crystal; symmetry; method; formation energy [eV per atom]
intermetallic LaPdInGa; Cmmm; MACE-MPA-0 (machine-learned potential); -0.7